reaction MoO2(acac)2* → MoO(acac)2* + O* on Mo(321), acac: acetylacetonate | r2SCAN+rVV10//rev-vdW-DF2 (remark: the same calculation in rev-vdW-DF2 missed its lab check; the barrier may be far too high, as the path may not begin at the reactant's lowest pose) | energy barrier for the surface reaction from the adsorbed initial state 1.66 eV | transition-state energy referenced to the vapour-phase reactant -5.97 eV
the reaction Ti(N(CH3)2)(NH)* → Ti(NH)* + N(CH3)2* on N/Ti-terminated TiN(100) | rev-vdW-DF2 (remark: this method missed its lab check; an earlier saddle may be higher) | energy barrier for the surface reaction from the adsorbed initial state 1.68 eV
decomposition of adsorbed acetylacetonate to CH3C(O)CHC(CH2)O* and H* over Rh(111), acac: acetylacetonate | RPBE//rev-vdW-DF2 | energy barrier for the surface reaction from the adsorbed initial state 0.43 eV
surface dissociation step AlCl3F* + * → AlCl3* + F* on Al/Ir-terminated IrAl(110) | r2SCAN+rVV10//rev-vdW-DF2 (remark: the same calculation in rev-vdW-DF2 missed its lab check; a lower path, on which other bonds change too, may exist; only an estimate, as no saddle converged) | energy barrier for the surface reaction from the adsorbed initial state 0.98 eV
the reaction Ta(NH2)F4* → Ta(NH2)F3* + F* on N-terminated ε-TaN(10-11) | rev-vdW-DF2 (remark: this method missed its lab check) | energy barrier for the surface reaction from the adsorbed initial state 0.27 eV
bond cleavage in P2* to give 2 P* at the tetragonal WSi2(112) surface terminated by Si atoms | rev-vdW-DF2 (remark: this method missed its lab check; the surface itself rearranges) | energy barrier for the surface reaction from the adsorbed initial state 0.34 eV
HCHO(ads) → HCO(ads) + H(ads) on Ni-terminated δ-Ni2Si(100) (axes b < a < c) | optB88-vdW//rev-vdW-DF2 (remark: the same calculation in rev-vdW-DF2 missed its lab check) | energy barrier for the surface reaction from the adsorbed initial state 0.40 eV | transition-state energy referenced to the vapour-phase reactant -0.69 eV
SiHCl3(ads) → SiHCl2(ads) + Cl(ads) on the W(110) surface | optB88-vdW//rev-vdW-DF2 (remark: the same calculation in rev-vdW-DF2 missed its lab check; it probably has a faster way to split; the saddle is mainly another motion than the bond's breaking) | energy barrier for the surface reaction from the adsorbed initial state 0.10 eV | transition-state energy referenced to the vapour-phase reactant -0.49 eV
CHOH* → COH* + H* on the Si-terminated NiSi2(111) surface | RPBE//rev-vdW-DF2 | energy barrier for the surface reaction from the adsorbed initial state 1.49 eV
reaction Al(acac)(CH3)* → Al(acac)* + CH3* on Al/Ni-terminated NiAl(110), acac: acetylacetonate | r2SCAN+rVV10//rev-vdW-DF2 (remark: the same calculation in rev-vdW-DF2 missed its lab check) | energy barrier for the surface reaction from the adsorbed initial state 0.87 eV
reaction Ru(EtCp)(dmpd)* → Ru(cyclo[C(CH2CH2)CHCHCHCH])(dmpd)* + H* on Ru(10-11), dmpd: 2,4-dimethylpentadienyl | optB88-vdW//rev-vdW-DF2 (remark: the same calculation in rev-vdW-DF2 missed its lab check) | energy barrier for the surface reaction from the adsorbed initial state 0.99 eV | transition-state energy referenced to the vapour-phase reactant -0.75 eV
reaction Al(C2H5)I* → AlI* + C2H5* on Al-terminated γ-TiAl(110) | rev-vdW-DF2 (remark: this method missed its lab check) | energy barrier for the surface reaction from the adsorbed initial state 0.38 eV
decomposition PF3* → PF2* + F* over Si-terminated PtSi(011), indexed with b < a < c | RPBE//rev-vdW-DF2 (remark: the reactant is unbound in this method, so this means little) | energy barrier for the surface reaction from the adsorbed initial state 0.63 eV
reaction Ir(acac)(CO)2* → Ir(CH3C(O)CC(CH3)O)(CO)2* + H* on Ir(111) precovered with 6.2 CH3 per nm², 1.61 nm² cell, acac: acetylacetonate | r2SCAN+rVV10//rev-vdW-DF2 (remark: the same calculation in rev-vdW-DF2 missed its lab check on clean surfaces' barriers; the barrier may be too high, as the path starts above the reactants' lowest state) | energy barrier for the surface reaction from the adsorbed initial state 1.76 eV | transition-state energy referenced to the vapour-phase reactant -0.60 eV | ETS(covered) − ETS(clean), both relative to the gas phase 1.98 eV
the reaction CHOH* → CH* + OH* on Si-terminated Mo3Si(110) | r2SCAN+rVV10//rev-vdW-DF2 (remark: the same calculation in rev-vdW-DF2 missed its lab check) | energy barrier for the surface reaction from the adsorbed initial state 0.48 eV
elementary step C2H5* → CH3* + CH2* on CoAl(110) with mixed Al/Co termination | RPBE//rev-vdW-DF2 | energy barrier for the surface reaction from the adsorbed initial state 1.20 eV
the reaction SiHCH3* → SiCH3* + H* on Si-terminated C49-TiSi2(021) (axes a < c < b) | RPBE//rev-vdW-DF2 | energy barrier for the surface reaction from the adsorbed initial state 0.24 eV
reaction Ru(chd)(CO)* → Ru(CO)* + chd* on Al-terminated RuAl(100), chd: 1,3-cyclohexadiene | r2SCAN+rVV10//rev-vdW-DF2 (remark: the same calculation in rev-vdW-DF2 missed its lab check; only an estimate, as no saddle converged) | energy barrier for the surface reaction from the adsorbed initial state 2.18 eV
reaction Ni(CH2CHCH2)(Cp)* → Ni(CH2CHCH2)* + (Cp)* on Ni/Si-terminated NiSi(111) precovered with 13.0 Si per nm², surface cell area 1.16 nm² | RPBE//rev-vdW-DF2 (remark: DFT didn't follow the whole path; the reactant is unbound in this method, so this means little) | energy barrier for the surface reaction from the adsorbed initial state 0.83 eV
splitting of surface-bound Al(CH3CH(CH2)CH3)Cl into adsorbed Al(CH3CH(CH2)CH3) and one chlorine adatom on an Al3Ti(110) slab terminated by aluminum | optB88-vdW//rev-vdW-DF2 (remark: the same calculation in rev-vdW-DF2 missed its lab check; the top lies below the separated reactants or products) | energy barrier for the surface reaction from the adsorbed initial state 0.21 eV
Ta(CH3CH(CH2)CH3)I4(ad) → TaI4(ad) + CH3CH(CH2)CH3(ad) on Al3Ta(110) (Al-terminated) | RPBE//rev-vdW-DF2 | energy barrier for the surface reaction from the adsorbed initial state 0.09 eV
the reaction CH2C(CH2)C(CH2)CH2* → CH2C(CH)C(CH2)CH2* + H* on Ru/Si-terminated CsCl-type RuSi(110) | r2SCAN+rVV10//rev-vdW-DF2 (remark: the same calculation in rev-vdW-DF2 missed its lab check) | energy barrier for the surface reaction from the adsorbed initial state 0.89 eV
surface dissociation step CH2NH2* + * → CHNH2* + H* on Al/Sc-terminated Al3Sc(111) | optB88-vdW//rev-vdW-DF2 (remark: the same calculation in rev-vdW-DF2 missed its lab check) | energy barrier for the surface reaction from the adsorbed initial state 1.15 eV
the reaction Hf(N(CH3)2)(Cp)* → Hf(Cp)* + N(CH3)2* on Si-terminated HfSi(210) (axes b < c < a) | r2SCAN+rVV10//rev-vdW-DF2 (remark: the same calculation in rev-vdW-DF2 missed its lab check) | energy barrier for the surface reaction from the adsorbed initial state 1.72 eV